DFT results

1. gas-phase reaction Al(CH2CHCH2)(CH3)2 → AlH(CH3)2 + CH2CCH2: rev-vdW-DF2//PBE0-D3(BJ) (remark: the same calculation in ωB97M-V missed its lab check on main-group barriers; the saddle lies below the separated products; a bond opens before this saddle, over an unknown barrier) activation enthalpy at 298 K (one step) 161.1 kJ/mol
2. gas-phase reaction PI3 + NH3 → PI2(NH2) + HI: PBE0-D3(BJ) (remark: not checked against measurements; the barrier from the reactants' complex may be much higher) ΔH‡ (298 K), one step, relative to separated reactants 24.2 kJ/mol, ΔS_act at 298 K, 1 bar (one step, reactants at infinite separation) -140 J/(mol K)
3. the gas-phase ligand exchange SiF4 + SiH2Cl2 → SiClF3 + SiH2ClF: ωB97M-V//ωB97X-D3(BJ) (remark: not checked against measurements) ΔH‡ (298 K, singlet path, vs. separated reactants) 146.8 kJ/mol
4. the gas-phase reaction InH2(OiPr) → InH2(OH) + propene: CCSD(T)//PBE0-D3(BJ) (remark: not checked against measurements) enthalpy of activation at 298 K (one step) 254.1 kJ/mol
5. gas-phase reaction GeH3(NHtBu) → GeH2 + tBuNH2: ωB97M(2)//PBE0-D3(BJ) (remark: not checked against measurements) enthalpy of activation at 298 K (one step) 229.7 kJ/mol
6. gas-phase reaction Cu(dmap)2 + H2O → Cu(OH)(dmap) + Hdmap, dmap: 1-dimethylamino-2-propoxo: r2SCAN-D4//PBE0-D3(BJ) (remark: not checked against measurements; the saddle lies below the separated products; the barrier from the reactants' complex may be much higher) ΔH‡ (298 K), one step, relative to separated reactants -1.8 kJ/mol
7. the gas-phase protolysis MoCl5 + CH3OH → Mo(CH3O)Cl4 + HCl: ωB97M-V//ωB97X-D3(BJ) (remark: this method missed its lab check on activation energies) ΔH‡ (298 K, doublet path, vs. separated reactants) -1.7 kJ/mol
8. the gas-phase reaction Si(iBu)(NMe2)3 → SiH(NMe2)3 + Me2C=CH2: PBE0-D3(BJ) (remark: not checked against measurements) enthalpy of activation at 298 K (one step) 304.8 kJ/mol, activation entropy ΔS‡ at T = 298 K and p = 1 bar for a single step -13 J/(mol K)
9. gas-phase ligand-exchange reaction AlCl3 + SiH(CH3)3 → AlHCl2 + SiCl(CH3)3: ωB97M-V//ωB97X-D3(BJ) (remark: not checked against measurements) ΔH‡ (298 K, singlet path, vs. separated reactants) 38.1 kJ/mol
10. gas-phase reaction AlH2(NMe2) → AlH + HNMe2: PBE0-D3(BJ) (remark: not checked against measurements) enthalpy of activation at 298 K (one step) 265.4 kJ/mol, activation entropy ΔS‡ at T = 298 K and p = 1 bar for a single step 11 J/(mol K)
11. gas-phase reaction Si(tBu)4 → SiH(tBu)3 + Me2C=CH2: PBE0-D3(BJ) (remark: not checked against measurements) enthalpy of activation at 298 K (one step) 367.3 kJ/mol, activation entropy ΔS‡ at T = 298 K and p = 1 bar for a single step 38 J/(mol K)
12. gas-phase reaction Ru(iPr-amd)2(CO)2 + NH3 → Ru(NH2)(iPr-amd)(CO)2 + HiPr-amd, iPr-amd: N,N'-diisopropylacetamidinato: r2SCAN-D4//PBE0-D3(BJ) (remark: not checked against measurements; the saddle lies below the separated products; the barrier from the reactants' complex may be much higher) ΔH‡ (298 K), one step, relative to separated reactants 8.9 kJ/mol